According to rev-vdW-DF2, the band of the Si-O stretch of OH bonded to La and Si (mixed with the motion of the slab's own bonds; the higher in wavenumber of 2 such; one mode per cell) at the reacting site after the step La-O-H* + HfCl4 → La-O-HfCl3* + HCl (earlier: LaCp3 binds at O-H and loses Cp as CpH, then H2O replaces the grafted group's Cp with OH, releasing CpH (twice)) on (101)-oriented alpha-cristobalite SiO₂ with 4.9 Q3 Si-OH surface sites per nm² (simulation cell of 1.6 nm²) (remark: such values missed their lab check in r2SCAN+rVV10; the product may have lower forms) has a harmonic wavenumber of 920 cm-1.
According to r²SCAN+rVV10, a loss peak (mostly the O-H stretch of hydrogen-bonded OH bonded to two Hf) in the infrared difference spectrum (after less before, reacting groups only, field normal to the surface, 20 cm-1 line width) of the step O-H* + MoO2Cl2 → O-MoO2Cl* + HCl on hydroxylated m-HfO₂(001) with 7.6 bridging OH/nm² (simulation cell of 1.1 nm²) (remark: such values missed their lab check in r2SCAN+rVV10; the product may have lower forms) has a harmonic wavenumber of 3442 cm-1.